| compound | case | method | remark | electric quadrupole coupling constant C_Q of the O-17 nucleus [MHz] |
|---|---|---|---|---|
| amorphous InGaZnO4 of low density (4.75 g/cm³) | O atom (bonded to 4 Zn; 3.78 Å from the defect) at interstitial H (charge +1; as a hydroxyl; nearest metals In at 2.6 Å, In at 2.7 Å, Zn at 3.0 Å, Zn at 3.6 Å and Zn at 3.8 Å) | HSE06 on r2SCAN geometries | such values missed their lab check; a learned potential made the glass | 1.84 |